DFT results

Formula  Symmetry  Functional  Result
rhombohedral Tl$_{4}$Ce$_{3}$InSe$_{8}$  R-3m, no. 166  r2SCAN+rVV10  electrons per atom (filled shells, In 5s) 1.0; band centre from the Fermi level (filled shells, In 5s) -6.10 eV; electrons per atom (filled shells, In 5p) 1.5; electrons per atom (filled shells, Se 4p) 4.5; band centre from the Fermi level (filled shells, Se 4p) -2.69 eV
CuIrTeO6  C2/c  r2SCAN+U  electrons per atom (filled shells, Te 5p) 1.3; band centre from the Fermi level (filled shells, Te 5p) -7.00 eV; electrons per atom (filled shells, O 2p) 4.9; band centre from the Fermi level (filled shells, O 2p) -4.40 eV
Cu2ErGe2  I4/mmm, tetragonal  DFT (r2SCAN)  electrons per atom (filled shells, Ge 4p) 3.3; band centre from the Fermi level (filled shells, Ge 4p) -3.75 eV
monoclinic Ca$_{3}$InGa$_{3}$  C2/m, no. 12  DFT (r2SCAN)  electrons per atom (filled shells, In 5s) 1.1; band centre from the Fermi level (filled shells, In 5s) -5.98 eV; electrons per atom (filled shells, In 5p) 2.4; band centre from the Fermi level (filled shells, In 5p) -2.87 eV; electrons per atom (filled shells, Ga 4s) 1.3; band centre from the Fermi level (filled shells, Ga 4s) -6.09 eV
orthorhombic Sc$_{2}$Ru$_{3}$Al  Cmmm, no. 65  DFT (r2SCAN)  electrons per atom (filled shells, Sc 3d) 1.8; band centre from the Fermi level (filled shells, Sc 3d) -1.95 eV; electrons per atom (filled shells, Ru 4d) 7.6; band centre from the Fermi level (filled shells, Ru 4d) -1.78 eV; electrons per atom (filled shells, Al 3p) 2.1; band centre from the Fermi level (filled shells, Al 3p) -3.01 eV
monoclinic C$_{13}$H$_{21}$NO$_{3}$  P2$_{1}$, no. 4  r2SCAN+rVV10  electrons per atom (filled shells, N 2p) 3.2; band centre from the valence band top (filled shells, N 2p) -4.58 eV
C10H12BrNO3S  P21  r2SCAN+rVV10  electrons per atom (filled shells, N 2p) 3.5; band centre from the valence band top (filled shells, N 2p) -4.22 eV; electrons per atom (filled shells, S 3p) 1.5; band centre from the valence band top (filled shells, S 3p) -7.17 eV; electrons per atom (filled shells, Br 4p) 5.0; band centre from the valence band top (filled shells, Br 4p) -2.30 eV
Nb2Se2ICl  Imm2  r2SCAN+rVV10  electrons per atom (filled shells, Nb 4d) 4.1; band centre from the valence band top (filled shells, Nb 4d) -2.67 eV; electrons per atom (filled shells, Se 4p) 4.3; band centre from the valence band top (filled shells, Se 4p) -3.44 eV; electrons per atom (filled shells, I 5p) 5.2; band centre from the valence band top (filled shells, I 5p) -3.23 eV
monoclinic La$_{6}$Pt$_{5}$  C2/m, no. 12  DFT (r2SCAN)  electrons per atom (filled shells, La 5d) 2.0; band centre from the Fermi level (filled shells, La 5d) -2.71 eV; electrons per atom (filled shells, La 4f) 0.2; band centre from the Fermi level (filled shells, La 4f) -2.67 eV; electrons per atom (filled shells, Pt 5d) 8.9; band centre from the Fermi level (filled shells, Pt 5d) -3.64 eV
Ag14InAl  Amm2  DFT (r2SCAN)  electrons per atom (filled shells, Al 3p) 2.6; band centre from the Fermi level (filled shells, Al 3p) -3.52 eV
orthorhombic Y$_{3}$Zn$_{3}$Ge$_{2}$  Cmcm, no. 63  DFT (r2SCAN)  electrons per atom (filled shells, Ge 4p) 3.6; band centre from the Fermi level (filled shells, Ge 4p) -2.65 eV
monoclinic C$_{2}$H$_{5}$N$_{4}$Cl  P2$_{1}$, no. 4  r2SCAN+rVV10  electrons per atom (filled shells, C 2p) 2.8; band centre from the valence band top (filled shells, C 2p) -4.97 eV; electrons per atom (filled shells, H 1s) 0.6; band centre from the valence band top (filled shells, H 1s) -6.83 eV; electrons per atom (filled shells, N 2p) 3.3; band centre from the valence band top (filled shells, N 2p) -5.26 eV
orthorhombic Ir$_{5}$Ga  Cmmm, no. 65  DFT (r2SCAN)  electrons per atom (filled shells, Ir 5d) 7.9; band centre from the Fermi level (filled shells, Ir 5d) -3.65 eV; electrons per atom (filled shells, Ga 4s) 1.1; band centre from the Fermi level (filled shells, Ga 4s) -8.09 eV; electrons per atom (filled shells, Ga 4p) 2.3; band centre from the Fermi level (filled shells, Ga 4p) -4.98 eV
monoclinic SnSbP  Cm, no. 8  r2SCAN+rVV10  electrons per atom (filled shells, Sb 5p) 3.1; band centre from the Fermi level (filled shells, Sb 5p) -3.46 eV; electrons per atom (filled shells, P 3p) 3.5; band centre from the Fermi level (filled shells, P 3p) -4.46 eV
tetragonal HfTaAl$_{2}$  P4/mmm, no. 123  DFT (r2SCAN)  electrons per atom (filled shells, Hf 5d) 3.3; band centre from the Fermi level (filled shells, Hf 5d) -2.20 eV; electrons per atom (filled shells, Ta 5d) 4.1; band centre from the Fermi level (filled shells, Ta 5d) -2.03 eV; electrons per atom (filled shells, Al 3p) 2.2; band centre from the Fermi level (filled shells, Al 3p) -3.28 eV
orthorhombic FrPH$_{4}$  Cmcm, no. 63  DFT (r2SCAN)  electrons per atom (filled shells, P 3p) 4.0; band centre from the valence band top (filled shells, P 3p) -2.22 eV; electrons per atom (filled shells, H 1s) 1.0; band centre from the valence band top (filled shells, H 1s) -6.87 eV